reaction Al(N(CH3)2)(Me-amd)* → Al(N(CH3)2)* + Me-amd* on Al-terminated RuAl(100), Me-amd: N,N'-dimethylacetamidinate
functional: harmonic transition-state theory on RPBE//rev-vdW-DF2
200 °C forward rate constant, log10(k/s⁻¹): 9.9
300 °C forward rate constant, log10(k/s⁻¹): 10.6
400 °C forward rate constant, log10(k/s⁻¹): 11.1
log10 of the reverse rate coefficient in s⁻¹ per surface site at 300 °C, for unit coverages of the reacting species: 4.0